| crystal | system | method | remark | mean optical dielectric constant |
|---|---|---|---|---|
| polar o-ZrO$_{2}$ with 12.5% of the cations replaced by Gd and 3.12% of the O sites left vacant as compensation | (111) film, biaxial strain ε = +2%, one quasi-random cation arrangement in a Zr$_{28}$Gd$_{4}$O$_{62}$ cell | r2SCAN meta-GGA | not checked against measurements; the polar phase is strongly distorted; a more distorted form of the stress-free polar phase is lower | 4.84 |
| tetragonal (P42/nmc) ZrO$_{2}$ doped with 6.25 at.% Ce (cation basis) | epitaxially strained to the (111) plane of the polar phase at +1% biaxial strain, in its own lowest-energy orientation, single Zr$_{30}$Ce$_{2}$O$_{64}$ SQS | DFT-LDA | not checked against measurements | 5.73 |
| magnesium-doped tetragonal Hf$_{0.5}$Zr$_{0.5}$O$_{2}$ (space group P42/nmc) with Mg on 3.12% of its cation sites and compensating vacancies on 1.56% of its O sites | epitaxially strained to the (001) plane of the polar phase at -2% biaxial strain, in its own lowest-energy orientation, single Zr$_{16}$Hf$_{15}$MgO$_{63}$ SQS | r2SCAN meta-GGA | not checked against measurements; the tetragonal cell is distorted, and is tetragonal only on average | 4.81 |
| monoclinic (P21/c) HfO2 with Y on 6.25% of the cation sites, Ti on 3.12% of the cation sites and compensating vacancies on 1.56% of the O sites | stress-free, one quasi-random Hf29Y2TiO63 cell | r2SCAN+rVV10 | not checked against measurements | 4.56 |
| lanthanum-doped tetragonal Hf$_{0.5}$Zr$_{0.5}$O$_{2}$ (space group P42/nmc) with La on 12.5% of its cation sites and compensating vacancies on 3.12% of its O sites | epitaxially strained to the (111) plane of the polar phase at -2% biaxial strain, in its own lowest-energy orientation, single Hf$_{14}$Zr$_{14}$La$_{4}$O$_{62}$ SQS | DFT (PBEsol) | not checked against measurements; the tetragonal cell is distorted, and is tetragonal only on average | 5.27 |
| polar o-Hf$_{0.5}$Zr$_{0.5}$O$_{2}$ with 12.5% of the cations replaced by Sc and 3.12% of the O sites left vacant as compensation | σ = 0, single SQS configuration, Hf$_{14}$Zr$_{14}$Sc$_{4}$O$_{62}$ | DFT-LDA | not checked against measurements; the polar phase is strongly distorted | 5.24 |
| lanthanum-doped tetragonal Hf$_{0.5}$Zr$_{0.5}$O$_{2}$ (space group P42/nmc) with La on 6.25% of its cation sites and compensating vacancies on 1.56% of its O sites | epitaxially strained to the (111) plane of the polar phase at +2% biaxial strain, in its own lowest-energy orientation, single Hf$_{15}$Zr$_{15}$La$_{2}$O$_{63}$ SQS | r2SCAN+rVV10 | not checked against measurements; the tetragonal cell is distorted, and is tetragonal only on average | 4.82 |
| gadolinium-doped tetragonal HfO$_{2}$ (space group P42/nmc) with Gd on 6.25% of its cation sites and compensating vacancies on 1.56% of its O sites | epitaxially strained to the (111) plane of the polar phase at +2% biaxial strain, in its own lowest-energy orientation, single Hf$_{30}$Gd$_{2}$O$_{63}$ SQS | r2SCAN+rVV10 | not checked against measurements; the tetragonal cell is distorted, and is tetragonal only on average | 4.66 |
| polar orthorhombic (Pca21) HfO2 with Y on 6.25% of the cation sites and F on 3.12% of the anion sites | stress-free, one quasi-random Hf30Y2O62F2 cell | DFT (PBEsol) | not checked against measurements | 5.02 |
| (Ba, Nb)-codoped t-HfO$_{2}$ (P42/nmc) with dopants on 3.12% and 6.25% of cation sites, respectively | σ = 0, single SQS configuration, Hf$_{29}$Nb$_{2}$BaO$_{64}$ | HSE06 hybrid DFT | not checked against measurements; the tetragonal cell is distorted, and is tetragonal only on average | 4.52 |
| Sc/Ta co-substituted Hf$_{0.5}$Zr$_{0.5}$O$_{2}$ (monoclinic, P21/c) with cation fractions of 12.5% and 12.5%, respectively | σ = 0, single SQS configuration, Hf$_{12}$Zr$_{12}$Sc$_{4}$Ta$_{4}$O$_{64}$ | HSE06 hybrid DFT | not checked against measurements | 4.45 |
| Al–Si co-doped polar o-phase HfO$_{2}$ (Pca2_1) with Al on 12.5% and Si on 6.25% of cation sites, compensated by vacancies on 3.12% of O sites | σ = 0, single SQS configuration, Hf$_{26}$Al$_{4}$Si$_{2}$O$_{62}$ | DFT (PBEsol) | not checked against measurements | 4.77 |
| bismuth-doped tetragonal ZrO$_{2}$ (space group P42/nmc) with Bi on 18.8% of its cation sites and compensating vacancies on 4.69% of its O sites | σ = 0, single SQS configuration, Zr$_{26}$Bi$_{6}$O$_{61}$ | r2SCAN+rVV10 | not checked against measurements; the cell is held, and may deform if free | 5.38 |
| polar o-Hf$_{0.5}$Zr$_{0.5}$O$_{2}$ with 3.12% of the cations replaced by Be and 1.56% of the O sites left vacant as compensation | σ = 0, single SQS configuration, Zr$_{16}$Hf$_{15}$BeO$_{63}$ | HSE06 hybrid DFT | not checked against measurements | 4.47 |
| tetragonal (P42/nmc) ZrO2 with Ti on 12.5% of the cation sites | clamped to the polar phase's (111) plane at +2% biaxial strain, in its own lowest orientation, one quasi-random Zr28Ti4O64 cell | DFT-LDA | not checked against measurements; the tetragonal cell is distorted, and is tetragonal only on average | 5.67 |
| O-deficient, Al-doped monoclinic ZrO$_{2}$ (P21/c), 18.8% of cation sites holding Al and 4.69% of O sites empty for charge neutrality | σ = 0, single SQS configuration, Zr$_{26}$Al$_{6}$O$_{61}$ | HSE06 hybrid DFT | not checked against measurements | 4.23 |
| tetragonal (P42/nmc) Hf$_{0.5}$Zr$_{0.5}$O$_{2}$ doped with 3.12 at.% Ce (cation basis) | σ = 0, single SQS configuration, Zr$_{16}$Hf$_{15}$CeO$_{64}$ | HSE06 hybrid DFT | not checked against measurements | 4.64 |
| polar orthorhombic HfO$_{2}$ (space group Pca2_1) with 3.12% of the cations replaced by Si and 3.12% by Ti | σ = 0, single SQS configuration, Hf$_{30}$SiTiO$_{64}$ | DFT (PBEsol) | not checked against measurements | 5.17 |
| monoclinic (P21/c) ZrO2 with Gd on 6.25% of the cation sites, Ce on 3.12% of the cation sites and compensating vacancies on 1.56% of the O sites | stress-free, one quasi-random Zr29Gd2CeO63 cell | HSE06 hybrid DFT | not checked against measurements | 4.49 |
| (La, Ta)-codoped t-ZrO$_{2}$ (P42/nmc) with dopants on 6.25% and 6.25% of cation sites, respectively | epitaxially strained to the (001) plane of the polar phase at 0% biaxial strain, in its own lowest-energy orientation, single Zr$_{28}$La$_{2}$Ta$_{2}$O$_{64}$ SQS | r2SCAN+rVV10 | not checked against measurements | 5.06 |
| polar orthorhombic (Pca21) Hf0.5Zr0.5O2 with Al on 6.25% of the cation sites, Ge on 3.12% of the cation sites and compensating vacancies on 1.56% of the O sites | stress-free, one quasi-random Zr15Hf14Al2GeO63 cell | r2SCAN meta-GGA | not checked against measurements | 4.74 |
| Ca/Nb co-substituted ZrO$_{2}$ (monoclinic, P21/c) with cation fractions of 3.12% and 6.25%, respectively | σ = 0, single SQS configuration, Zr$_{29}$Nb$_{2}$CaO$_{64}$ | HSE06 hybrid DFT | not checked against measurements | 4.56 |
| tetragonal (P42/nmc) Hf0.5Zr0.5O2 with Gd on 6.25% of the cation sites and compensating vacancies on 1.56% of the O sites | clamped to the polar phase's (001) plane at +3% biaxial strain, in its own lowest orientation, one quasi-random Hf15Zr15Gd2O63 cell | DFT (PBEsol) | not checked against measurements; the tetragonal cell is distorted, and is tetragonal only on average | 5.16 |
| magnesium-doped tetragonal HfO$_{2}$ (space group P42/nmc) with Mg on 3.12% of its cation sites and compensating vacancies on 1.56% of its O sites | epitaxially strained to the (001) plane of the polar phase at 0% biaxial strain, in its own lowest-energy orientation, single Hf$_{31}$MgO$_{63}$ SQS | r2SCAN meta-GGA | not checked against measurements; the tetragonal cell is distorted, and is tetragonal only on average | 4.63 |